clean (110) surface of tungsten, reaction [C5H4N]* + HfCp2Me2 → Me* + [C5H4N]Hf(C5H5)2Me* (HfCp2Me2 = bis(cyclopentadienyl)dimethylhafnium) at a full inhibitor layer of pyridine (bound by pyridine → C5H4N* + ½ H2; 4.7 per nm²), 1.48 nm² slab cell, gas phase at 10 Pa
functional: transition-state theory on rev-vdW-DF2//r2SCAN+rVV10
remark: not checked against measurements; a higher saddle may lie on the way; from a constrained structure, not a true saddle; with estimated vibrations
Arrhenius activation energy referenced to the adsorbed state at 250 °C: 2.38 eV
log10 of the forward rate constant from the adsorbed state (s⁻¹) at 250 °C: -12.9
base-10 logarithm of the reverse rate coefficient in s⁻¹ at 250 °C: 8.5
log₁₀ of the forward reaction rate per surface site (s⁻¹) at 250 °C, back reaction ignored: -22.1

amorphous SiO2 with 4.1 OH per nm², reaction O-H* + Ru(EtCp)2 → O-Ru(EtCp)* + EtCpH (Ru(EtCp)2 = bis(ethylcyclopentadienyl)ruthenium) at a full inhibitor layer of tris(dimethylamino)(methyl)silane (bound by SiMe(NMe2)3 + H* → SiC5H15N2* + C2H7N; 1.4 per nm²), 1.45 nm² cell, gas at 10 Pa
functional: transition-state theory on rev-vdW-DF2//r2SCAN+rVV10
remark: not checked against measurements; one patch of a glass that a learned potential made; the slab has a lower form; with estimated vibrations
Arrhenius activation energy referenced to the adsorbed state at 250 °C: 2.51 eV
log10 of the forward rate constant from the adsorbed state (s⁻¹) at 250 °C: -13.1
base-10 logarithm of the reverse rate coefficient in s⁻¹ at 250 °C: 4.1
E$_{a}$ for desorption of the gaseous product (Arrhenius, 250 °C): 1.37 eV
log10(k$_{des}$/s⁻¹) of the gaseous product at 250 °C: 4.5
log₁₀ of the forward reaction rate per surface site (s⁻¹) at 250 °C, back reaction ignored: -20.5

model native oxide of Mo: a-MoO$_{3}$, 4.1 OH nm⁻², reaction O-H* + Hf(NO3)4 → O-Hf(NO3)3* + HNO3, 1.46 nm² slab cell, gas phase at 10 Pa
functional: transition-state theory on optB88-vdW//r2SCAN+rVV10
remark: r2SCAN+rVV10 missed its lab check on sticking probabilities; one patch of a glass that a learned potential made
Arrhenius activation energy referenced to the adsorbed state at 250 °C: 0.45 eV
log10 of the forward rate constant from the adsorbed state (s⁻¹) at 250 °C: 9.8
base-10 logarithm of the reverse rate coefficient in s⁻¹ at 250 °C: 12.9
log10 of the reaction probability per surface collision at 250 °C: 0.0

bare Mo(110), reaction [C4H10O3P]* + Ru(tmm)(CO)3 → [C4H10O3P]Ru(tmm)(CO)2* + CO (Ru(tmm)(CO)3 = tricarbonyl(trimethylenemethane)ruthenium) at a full inhibitor layer of butylphosphonic acid (bound by BuPO3H2 → PC4H10O3* + ½ H2; 5.9 per nm²), less one molecule per cell,, 1.54 nm² cell, gas at 10 Pa
functional: transition-state theory on rev-vdW-DF2//r2SCAN+rVV10
remark: not checked against measurements; from a constrained structure, not a true saddle; the reference layer relaxed to a lower form; with estimated vibrations
Arrhenius activation energy referenced to the adsorbed state at 250 °C: 5.20 eV
log10 of the forward rate constant from the adsorbed state (s⁻¹) at 250 °C: -39.3
log10 of the reaction probability per surface collision at 250 °C: -54.7

clean TiN (100) facet, reaction Ru(tmm)(CO)3 → Ru(tmm)(CO)2* + CO* (Ru(tmm)(CO)3 = tricarbonyl(trimethylenemethane)ruthenium) at a full inhibitor layer of HCOOH (bound by HCOOH → CHO2* + ½ H2; 5.6 per nm²), less one molecule per cell,, 1.78 nm² slab cell, gas phase at 10 Pa
functional: transition-state theory on optB88-vdW//r2SCAN+rVV10
remark: not checked against measurements; from a constrained structure, not a true saddle; its electronic state is in doubt; the top may be a constrained point on the way into the layer; with estimated vibrations
Arrhenius activation energy referenced to the adsorbed state at 250 °C: 1.48 eV
log10 of the forward rate constant from the adsorbed state (s⁻¹) at 250 °C: -1.1
base-10 logarithm of the reverse rate coefficient in s⁻¹ at 250 °C: 7.2
log₁₀ of the forward reaction rate per surface site (s⁻¹) at 250 °C, back reaction ignored: -5.7

Cu native-oxide surrogate, Cu$_{2}$O(100) with 5.6 bridging OH per square nanometer, reaction Ru(EtCp)2 → C14H17Ru* + H* (by C-H scission, and then H2O leaves to the gas; Ru(EtCp)2 = bis(ethylcyclopentadienyl)ruthenium) at a full inhibitor layer of (dimethylamino)trimethylsilane (bound by SiMe3(NMe2) + H* → SiC3H9* + C2H7N; 2.8 per nm²), 1.43 nm² slab cell, gas phase at 10 Pa
functional: transition-state theory on HSE06-D3(BJ)//r2SCAN+rVV10
remark: not checked against measurements; a higher saddle may lie on the way; a surface atom is drawn up, over an unknown barrier; an unconfirmed saddle; with estimated vibrations
Arrhenius activation energy referenced to the adsorbed state at 250 °C: 3.04 eV
log10 of the forward rate constant from the adsorbed state (s⁻¹) at 250 °C: -15.3
base-10 logarithm of the reverse rate coefficient in s⁻¹ at 250 °C: 8.4
log10 of the reaction probability per surface collision at 250 °C: -31.8

clean (111) surface of copper, reaction RuO4 → RuO3* + O* at a full inhibitor layer of hexafluoroacetylacetone (enol) (bound by Hhfac → C5HO2F6* + ½ H2; 2.7 per nm²), 1.48 nm² slab cell, gas phase at 10 Pa
functional: transition-state theory on optB88-vdW//r2SCAN+rVV10
remark: not checked against measurements; an unconfirmed saddle; the inhibitors move aside, over an unknown barrier; with estimated vibrations
Arrhenius activation energy referenced to the adsorbed state at 250 °C: 1.10 eV
log10 of the forward rate constant from the adsorbed state (s⁻¹) at 250 °C: 2.6
base-10 logarithm of the reverse rate coefficient in s⁻¹ at 250 °C: 10.9
log₁₀ of the forward reaction rate per surface site (s⁻¹) at 250 °C, back reaction ignored: 2.6

amorphous HfO$_{2}$ surface with 6.7 F atoms per nm², reaction F* + RuO4 → RuO4F* (bound by one of its O in the place of that F), 1.19 nm² slab cell, gas phase at 10 Pa
functional: transition-state theory on rev-vdW-DF2//r2SCAN+rVV10
remark: this method missed its lab check on sticking probabilities; one patch of a glass that a learned potential made; the slab has a lower form
Arrhenius activation energy referenced to the adsorbed state at 250 °C: 1.59 eV
log10 of the forward rate constant from the adsorbed state (s⁻¹) at 250 °C: -3.6
base-10 logarithm of the reverse rate coefficient in s⁻¹ at 250 °C: 10.2
log₁₀ of the forward reaction rate per surface site (s⁻¹) at 250 °C, back reaction ignored: -9.0

Si(100)-(2×1) with two H per dimer, one on each dimer atom, reaction Si-H* + TiBr4 → Si-Br* + TiHBr3, 1.18 nm² slab cell, gas phase at 10 Pa
functional: transition-state theory on optB88-vdW//r2SCAN+rVV10
remark: r2SCAN+rVV10 missed its lab check on sticking probabilities
Arrhenius activation energy referenced to the adsorbed state at 250 °C: 1.04 eV
log10 of the forward rate constant from the adsorbed state (s⁻¹) at 250 °C: 2.1
base-10 logarithm of the reverse rate coefficient in s⁻¹ at 250 °C: 11.1
log10 of the reaction probability per surface collision at 250 °C: -10.6

beta-Si$_{3}$N$_{4}$ (0001) with 6.0 OH and 6.0 NH groups per nm², reaction O-H* + MoCl5 → O-MoCl4* + HCl at a full inhibitor layer of (dimethylamino)trimethylsilane (bound by SiMe3(NMe2) + H* → SiC3H9* + C2H7N; 2.0 per nm²), 1.50 nm² slab cell, gas phase at 10 Pa
functional: transition-state theory on rev-vdW-DF2//r2SCAN+rVV10
remark: not checked against measurements; from a constrained structure, not a true saddle; the slab has a lower form; with estimated vibrations
Arrhenius activation energy referenced to the adsorbed state at 400 °C: 1.89 eV
log10 of the forward rate constant from the adsorbed state (s⁻¹) at 400 °C: -2.0
log10 of the reaction probability per surface collision at 400 °C: -16.9

a-Al$_{2}$O$_{3}$ with a surface OH coverage of 7.2 per nm², reaction PH2(tBu) → C4H10P* + H* (by P-H scission, with the H going to the surface's O; PH2(tBu) = (tert-butyl)phosphine), 1.11 nm² slab cell, gas phase at 10 Pa
functional: transition-state theory on rev-vdW-DF2//r2SCAN+rVV10
remark: this method missed its lab check on sticking probabilities; a lower path may exist; one patch of a glass that a learned potential made; the slab has a lower form
Arrhenius activation energy referenced to the adsorbed state at 250 °C: 1.61 eV
log10 of the forward rate constant from the adsorbed state (s⁻¹) at 250 °C: -2.4
base-10 logarithm of the reverse rate coefficient in s⁻¹ at 250 °C: 8.7
log₁₀ of the forward reaction rate per surface site (s⁻¹) at 250 °C, back reaction ignored: -8.2

clean (111) surface of platinum, reaction Si(nPr)(OMe)3 → C6H15O3Si* + H* (by C-H scission; Si(nPr)(OMe)3 = trimethoxy(propyl)silane), 1.07 nm² slab cell, gas phase at 10 Pa
functional: transition-state theory on optB88-vdW//r2SCAN+rVV10
remark: r2SCAN+rVV10 missed its lab check on sticking probabilities; its electronic state is in doubt; with estimated vibrations
Arrhenius activation energy referenced to the adsorbed state at 250 °C: 0.83 eV
log10 of the forward rate constant from the adsorbed state (s⁻¹) at 250 °C: 4.7
base-10 logarithm of the reverse rate coefficient in s⁻¹ at 250 °C: 5.7
log10 of the reaction probability per surface collision at 250 °C: -3.3

amorphous WO$_{3}$ with 4.1 × 10¹⁴ OH/cm² (model of W native oxide), reaction O-H* + HfCl4 → O-HfCl3* + HCl at a full inhibitor layer of (dimethylamino)trimethylsilane (bound by SiMe3(NMe2) + H* → SiC3H9* + C2H7N; 2.7 per nm²), 1.46 nm² slab cell, gas phase at 10 Pa
functional: transition-state theory on ωB97M-V//r2SCAN+rVV10
remark: not checked against measurements; from a constrained structure, not a true saddle; one patch of a glass that a learned potential made; the true top may be higher; with estimated vibrations
Arrhenius activation energy referenced to the adsorbed state at 250 °C: 1.47 eV
log10 of the forward rate constant from the adsorbed state (s⁻¹) at 250 °C: -2.4
log10 of the reaction probability per surface collision at 250 °C: -15.4

clean (001) surface of C54-type TiSi$_{2}$, reaction Hf(NMe2)4 → C8H23HfN4* + H* (by C-H scission; Hf(NMe2)4 = tetrakis(dimethylamido)hafnium) at a full inhibitor layer of butanethiol (bound by BuSH → C4H9S* + H*; 5.1 per nm²), 1.57 nm² slab cell, gas phase at 10 Pa
functional: transition-state theory on rev-vdW-DF2//r2SCAN+rVV10
remark: not checked against measurements; a higher saddle may lie on the way; an unconfirmed saddle; the slab has a lower form; with estimated vibrations
Arrhenius activation energy referenced to the adsorbed state at 250 °C: 3.35 eV
log10 of the forward rate constant from the adsorbed state (s⁻¹) at 250 °C: -24.1
log10 of the reaction probability per surface collision at 250 °C: -39.7

AlN(0001) with θ(NH$_{2}$) = 0.75 and θ(NH$_{3}$) = 0.25 per top-layer Al atom, reaction N-H* + HfCp(OMe)3 → N-Hf(C5H5)(OMe)2* + MeOH (HfCp(OMe)3 = (cyclopentadienyl)trimethoxohafnium), 1.00 nm² slab cell, gas phase at 10 Pa
functional: transition-state theory on ωB97M-V//r2SCAN+rVV10
remark: r2SCAN+rVV10 missed its lab check on sticking probabilities; a lower path may exist; the polar slab has an unscreened field
Arrhenius activation energy referenced to the adsorbed state at 250 °C: 1.22 eV
log10 of the forward rate constant from the adsorbed state (s⁻¹) at 250 °C: -0.6
base-10 logarithm of the reverse rate coefficient in s⁻¹ at 250 °C: 5.4
log10 of the reaction probability per surface collision at 250 °C: -13.7

clean (0001) surface of ruthenium, reaction HfCp(NMe2)3 → C11H22HfN3* + H* (by C-H scission; HfCp(NMe2)3 = (cyclopentadienyl)tris(dimethylamido)hafnium) at a full inhibitor layer of hexafluoroacetylacetone (enol) (bound by Hhfac → C5HO2F6* + ½ H2; 2.5 per nm²), 1.57 nm² slab cell, gas phase at 10 Pa
functional: transition-state theory on rev-vdW-DF2//r2SCAN+rVV10
remark: not checked against measurements; an unconfirmed saddle; the inhibitors move aside, over an unknown barrier; with estimated vibrations
Arrhenius activation energy referenced to the adsorbed state at 250 °C: 0.57 eV
log10 of the forward rate constant from the adsorbed state (s⁻¹) at 250 °C: 2.9
log10 of the reaction probability per surface collision at 250 °C: -10.6

hydroxylated ($\bar{1}$11) surface of monoclinic ZrO$_{2}$, with 4.5 bridging OH groups per nm², reaction O-H* + Ru(EtCp)(NC4H4) → O-Ru(EtCp)* + pyrrole (Ru(EtCp)(NC4H4) = (ethylcyclopentadienyl)(pyrrolyl)ruthenium), 1.33 nm² slab cell, gas phase at 10 Pa
functional: transition-state theory on ωB97M-V//r2SCAN+rVV10
remark: r2SCAN+rVV10 missed its lab check on sticking probabilities; a higher saddle may lie on the way; a lower path may exist
Arrhenius activation energy referenced to the adsorbed state at 250 °C: 1.88 eV
log10 of the forward rate constant from the adsorbed state (s⁻¹) at 250 °C: -4.1
base-10 logarithm of the reverse rate coefficient in s⁻¹ at 250 °C: 3.7
log10 of the reaction probability per surface collision at 250 °C: -6.6

a-Ta$_{2}$O$_{5}$ with a surface OH coverage of 4.7 per nm², reaction C4H9S* + H2 → BuSH + H* at a full inhibitor layer of butanethiol (bound by BuSH + OH* → C4H9S* + H2O; 3.1 per nm²), 1.27 nm² slab cell, gas phase at 10 Pa
functional: transition-state theory on r2SCAN+rVV10
remark: this method missed its lab check on layers' densities and losses; one patch of a glass that a learned potential made; the slab has a lower form
Arrhenius activation energy referenced to the adsorbed state at 250 °C: 1.13 eV
base-10 logarithm of the Arrhenius A factor for reaction from the adsorbed precursor state in s⁻¹ at 250 °C: 10.9
log10 of the forward rate constant from the adsorbed state (s⁻¹) at 250 °C: 0.1
base-10 logarithm of the reverse rate coefficient in s⁻¹ at 250 °C: 9.6
E$_{a}$ for desorption of the gaseous product (Arrhenius, 250 °C): 0.71 eV
log10 of the product desorption prefactor in s⁻¹ (250 °C): 17.9